Computed values

Experimentally, Co2MnGe (Fm-3m) has a spin-wave stiffness of 380 meV Å² (film, 298 K, Brillouin light scattering). r²SCAN linear response gives Heusler Co2MnGe (transition: Curie) a mean-field Curie temperature by linear response of 1328 K, a Curie-Weiss temperature by linear response of 1122 K, a magnon bandwidth by linear response of 661 meV and a spin-wave stiffness by linear response of 718 meV Å². r²SCAN+rVV10 with the gap of HSE06, with independent particles predicts that Na3TiSe3 (C2/m) has a film's extinction coefficient k at 193 nm of 1.18 and a film's refractive index n at 193 nm of 2.00.